DFT results

1. ScSCl in R3m, #160: DFT-LDA calculated band gap 2.5 eV
2. C₃H₃N₇S₃ in P-1, #2, at p = 3 GPa: HSE06+D3 calculated band gap 1.3 eV